DFT results

## LaCuP [P63/mmc]
SevenNet-0 (machine-learned potential) results
formation energy: -1.03 eV per atom

## monoclinic Sn4AsI2Br3 [C2/m, no. 12]
mBEEF results
hole mass (harmonic mean over directions): 0.160 m_e

## Mg3Hf3NiPd5 [Cmm2], at 16 GPa
optB88-vdW results
density of states within about 0.4 eV of the Fermi level: 0.642 states/eV per atom

## orthorhombic Mg2Pb3Se2Te3 [Imm2, no. 44]
DFT-PBEsol results
remark: without LO-TO splitting
highest zone-center phonon frequency: 225 cm⁻¹

## monoclinic YClBr2 [C2/m, no. 12]
DFT-r2SCAN results
remark: doubtful: it includes the strain energy of another functional's geometry
formation energy: -2.41 eV per atom

## CuRh2Pt [I4/mmm]
DFT-PBEsol results
elastic constant C33: 361.0 GPa
elastic constant C44: 147.0 GPa
Drude plasma energy (mean over directions): 4.504 eV
Drude plasma energy (in the basal plane): 5.055 eV
Drude plasma energy (along c): 3.122 eV
resistivity times mean free path, ρλ (mean over directions): 9.777 10⁻¹⁶ Ω m²

## trigonal ScLaCN2O2 [P3m1, no. 156]
mBEEF results
remark: doubtful
mean electron effective mass: 1.85 electron masses

## tetragonal lanthanum oxyselenide [I4/mmm, no. 139], under biaxial strain of +1% in the (001) plane, other dimensions fixed
DD-RSH-CAM results
computed band gap: 3.79 eV